At the r2SCAN level, NiPdCo₂ (100) (space group I4̄m2) (3.6 Å film) shows an average nearest-neighbour interatomic distance of 2.406 Å, a z_max − z_min of the slab's atomic positions of 2.459 Å and a minimum interatomic distance of 2.349 Å. According to r2SCAN+SOC, ordered Ta₂.₅Nb₂.₅W (space group C2/m) has a density of states N(E) averaged over approximately EF ± 0.4 eV of 1.112 states/eV per atom. According to PBEsol, a scandium substitutional on titanium in brannerite-type Ti₂UO₆ (1 in 8) has a total magnetization of the cell of 6.999 μB and a largest on-site spin moment of 1.330 μB. At the r2SCAN level, a rubidium substitutional on strontium (4-fold site) in strontium hafnate (SrHfO₃) (space group Cmcm) (1 in 8) shows an a of 8.170 Å, a unit cell dimension b of 8.259 Å, a lattice constant c of 8.191 Å, a mean distance between the dopant and its 4 nearest neighbours of 2.889 Å and a per-atom volume change ΔV/V0 of 1.002 %. According to PBEsol, a neutral zirconium antisite on the indium site in InPdZr₆ (space group Pm3̄) (32-atom cell) has a density of states N(E) averaged over approximately EF ± 0.4 eV of 1.130 states/eV per atom. At the r2SCAN level, a neutral silver vacancy (next to 4 Br and 2 Cl) in AgCsBr₂Cl (space group I4/mmm) (30-atom cell) shows a calculated largest eigenvalue gap in the neighborhood of the Fermi level of 2.770 eV and a calculated E_LUMO − E_HOMO of 0.000 eV. At the r2SCAN level, a gallium substitutional on antimony in skutterudite Ru₄SrSb₁₂ (1 in 24) shows an a of 9.373 Å and a per-atom volume change ΔV/V0 of 0.545 %. At the r2SCAN+rVV10 level, Fe substituting for Ni in Sr2NiSi3 (space group Pmm2) (1 in 4) shows a ΔE_sub of 1.13 eV. At the HSE06 level, PdRhFe (100) (space group P4/nmm) (4.0 Å film) shows a magnetic moment of 1.62 μB per atom. At the LDA level, Li substituting for Ga (12-fold site) in ZrIrGa5 (space group P4/mmm) (1 in 20) (remark: doubtful) shows a ΔE_sub of -0.37 eV. At the PBEsol level, Zn₁₈Mg₃S₉P₂Te₁₀ (space group Cm) (close pair) (remark: doubtful: the k-mesh, or the interpolation on it, may be too coarse) shows a pairwise interaction energy ΔE_int (positive = repulsive) of 0.113 eV. According to HSE06+D3(BJ), a sheet of GeTiTe3 (space group R-3) (1 layer) (remark: doubtful) has an EA of 4.66 eV. According to LDA, Mo₆V (101̄1) (space group R3̄m) (7.5 Å film) (remark: doubtful: it includes the strain energy of another functional's geometry) has a surface energy of 3.74 J m⁻². At the HSE12s level, HfSr₂Te₄ (100) (space group Pbam) (8.2 Å film) shows an EA of 3.33 eV. According to PET-MAD-S 1.6 (machine-learned potential), Sn₃Ag₂Au₃ (101̄1) (space group P6₃/mcm) (11.2 Å film) has a surface energy of 0.64 J m⁻². At the PET-OMat-S (machine-learned potential) level, Co₆Hf₂B (111) (space group Fm3̄m) (17.2 Å film) shows a surface energy of 2.28 J m⁻². According to r2SCAN, a neutral cobalt vacancy (16-fold site) in Co₅Hf (space group F4̄3m) (24-atom cell, Co-rich) has a formation enthalpy of 1.91 eV. At the PBEsol level, a neutral fluorine interstitial in AlTi₂BaO₆ (space group Cm) (30-atom cell, from the pure elements) shows a formation enthalpy of -1.54 eV. According to PBEsol, NiRu (112̄0) (space group P3m1) (5.3 Å film) has a work function φ of 4.56 eV. At the MS-B86bl level, a rhodium substitutional on tungsten in hexagonal tungsten disilicide (1 in 9) (remark: doubtful: it includes the strain energy of another functional's geometry) shows a ΔE_sub of 0.83 eV. At the rev-vdW-DF2 level, a nitrogen substitutional on carbon (next to 6 Hf) in Ta₄Hf₂C₅ (space group C2/m) (1 in 15) shows a density of states N(E) averaged over approximately EF ± 0.4 eV of 0.311 states/eV per atom. At the PET-MAD-S 1.6 (machine-learned potential) level, ordered Cd₀.₆Hg₀.₄S (space group Imm2) shows a Debye temperature ΘD from the average sound velocity of 171.8 K. At the PBEsol level, AlLaS₃ (space group R3̄c) shows a calculated Eg of 1.34 eV. According to EAM (force field), CuPt₃Ni₂Co₄ (space group Cm) has a volume per atom of 11.9 A^3/atom. According to HSE06, a neutral germanium antisite on the tin site (site 1 of 2) in SnGe₅ (space group P3m1) (48-atom cell, Sn-rich) (remark: doubtful: it includes the strain energy of another functional's geometry) has a formation enthalpy of -0.26 eV. At the r2SCAN+D3(BJ) level, a nanosheet of uranyl metaborate (UB₂O₆) (space group C2) (2 layers) shows an average nearest-neighbour interatomic distance of 1.482 Å, a distance between the outermost atomic planes of 7.845 Å and a mean interlayer spacing ⟨d⟩ of 4.373 Å. At the rev-vdW-DF2 level, PdHf₆As₂ (space group P31m) shows a density of states N(E) averaged over approximately EF ± 0.4 eV of 0.620 states/eV per atom. At the r2SCAN+rVV10 level, a neutral oxygen vacancy (next to 2 Ti) in Ti₂ZrBa₃O₉ (space group Amm2) (30-atom cell, from the pure elements) shows a formation enthalpy of 6.40 eV. According to r2SCAN, GaFrP (100) (space group Immm) (5.8 Å film) has a work function φ of 2.73 eV. According to rev-vdW-DF2, a nanosheet of Ta₂PdTe₆ (space group C2/m) (1 layer) (remark: doubtful: it includes the strain energy of another functional's geometry) has a formation energy from the elements of -0.17 eV atom⁻¹. According to r2SCAN, GaPtCoTi (100) (space group I4̄m2) (7.7 Å film) has a work function φ of 4.28 eV. According to HSE06, a neutral tungsten vacancy (10-fold site) in W₂B₃ (space group Imm2) (25-atom cell) has a density of states N(E) averaged over approximately EF ± 0.4 eV of 0.182 states/eV per atom.